DFT results

Q: What does r2SCAN meta-GGA give for the Sc₃TaFe₈ (100) surface (space group P4̄m2, no. 115)?
A: The surface energy is 2.33 J/m2.